| Formula | Symmetry | Method | Interband imaginary permittivity ε″ at 3 eV | Interband imaginary permittivity ε″ at 5 eV |
|---|---|---|---|---|
| CNSc4 | P2/m | r2SCAN meta-GGA | 6.3 | 7.8 |